Calculated properties

Within DFT (r2SCAN), CsCuTlBi (space group R3m) is found to have a formation energy of -0.15 eV per atom. Zr3PdNiCuAl3 (space group No. 174) was studied in hybrid DFT (HSE06), where its formation energy equals -0.68 eV per atom.